First-principles data

Compound, Space group, Method, Remark, Excess enthalpy over a mechanical mixture of I4mm BaSrIrO4 and I4mm BaSrRhO4 [meV atom⁻¹]
orthorhombic Ba2Sr2IrRhO8, #38, r²SCAN+rVV10, doubtful: the cell and its end members may not have kept one structure, -13.06